{"compound": "Ni2GaSb", "space_group": "Pmn2_1", "system": "+2.4% biaxial strain in the (001) plane", "method": "DFT (r2SCAN)", "electronic density of states near the Fermi level (within about 0.2 eV) [states/eV per atom]": 0.300}
{"compound": "HfTiSiGe", "space_group": "Pm", "method": "DFT-PBE", "electronic density of states near the Fermi level (within about 0.2 eV) [states/eV per atom]": 0.336}
{"compound": "CoZnTe2", "space_group": "P-3m1", "system": "+0.75% uniaxial strain along [11-20]", "method": "AM05", "electronic density of states near the Fermi level (within about 0.2 eV) [states/eV per atom]": 0.686, "mean Fermi speed [10⁵ m/s]": 4.482, "strain energy per atom [meV/atom]": 0.215, "σ_uniaxial (tensile > 0) [GPa]": 0.551}
{"compound": "V3B2", "space_group": "P4/mbm", "system": "+1.5% shear strain between [001] and [100]", "method": "BLYP", "electronic density of states near the Fermi level (within about 0.2 eV) [states/eV per atom]": 0.361}
{"compound": "PtCoO2", "space_group": "R-3m", "method": "DFT-PBE", "remark": "doubtful", "electronic density of states near the Fermi level (within about 0.2 eV) [states/eV per atom]": 0.154, "mean Fermi speed [10⁵ m/s]": 6.782}
{"compound": "SnGeSb2S5", "space_group": "R3m", "method": "DFT (LDA)", "electronic density of states near the Fermi level (within about 0.2 eV) [states/eV per atom]": 0.131}
{"compound": "TaSn2S6", "space_group": "P-3m1", "method": "DFT-PBEsol", "electronic density of states near the Fermi level (within about 0.2 eV) [states/eV per atom]": 0.228}
{"compound": "Ir2PdNiSi4", "space_group": "Pm", "system": "+4.5% shear strain between [100] and [010]", "method": "DFT-PBE", "electronic density of states near the Fermi level (within about 0.2 eV) [states/eV per atom]": 0.264, "strain energy per atom [meV/atom]": 7.615, "shear stress σs [GPa]": 3.780}
{"compound": "RuBr3", "space_group": "P63/mcm", "system": "+2.4% biaxial strain in the (0001) plane", "method": "optB88-vdW", "electronic density of states near the Fermi level (within about 0.2 eV) [states/eV per atom]": 0.752}
{"compound": "Ti9Nb", "space_group": "P-6m2", "system": "at 10 GPa", "method": "DFT-PBEsol", "electronic density of states near the Fermi level (within about 0.2 eV) [states/eV per atom]": 1.167}
{"compound": "YRu3SnSi", "space_group": "P-6m2", "system": "+1.2% biaxial strain in the (0001) plane", "method": "RPBE", "electronic density of states near the Fermi level (within about 0.2 eV) [states/eV per atom]": 0.947, "electron spin polarization in an energy window around EF [%]": -19.18, "largest local magnetic moment (spin contribution) [Bohr magnetons]": 0.240}
{"compound": "CuGaO2", "space_group": "R3m", "system": "at 1.5 GPa", "method": "PBE+D3", "electronic density of states near the Fermi level (within about 0.2 eV) [states/eV per atom]": 0.388, "mean Fermi speed [10⁵ m/s]": 1.691}
{"compound": "PtNi2", "space_group": "P2/m", "method": "DFT-PBEsol", "electronic density of states near the Fermi level (within about 0.2 eV) [states/eV per atom]": 1.616, "electron spin polarization in an energy window around EF [%]": -59.33, "largest local magnetic moment (spin contribution) [Bohr magnetons]": 0.745}
{"compound": "TaW2Mo2", "space_group": "C2/m", "system": "+1.6% biaxial strain in the (001) plane", "method": "DFT (r2SCAN)", "electronic density of states near the Fermi level (within about 0.2 eV) [states/eV per atom]": 0.412, "strain energy per atom [meV/atom]": 10.48, "average in-plane stress (tensile positive) [GPa]": 6.621}
{"compound": "Cu2Al3", "space_group": "R-3m", "method": "DFT-PBEsol", "electronic density of states near the Fermi level (within about 0.2 eV) [states/eV per atom]": 0.319, "orientationally averaged unscreened plasma frequency [eV]": 7.194, "ab-plane unscreened plasma frequency [eV]": 7.828, "c-axis Drude plasma frequency [eV]": 5.719, "direction-averaged ρλ [10⁻¹⁶ Ω m²]": 9.342, "ρ0λ within the basal plane [10⁻¹⁶ Ω m²]": 8.139}
{"compound": "TlCu4Se3", "space_group": "P4/mmm", "system": "-3% uniaxial strain along [001]", "method": "DFT (LDA)", "electronic density of states near the Fermi level (within about 0.2 eV) [states/eV per atom]": 0.348, "strain energy per atom [meV/atom]": 2.252, "σ_uniaxial (tensile > 0) [GPa]": -1.019}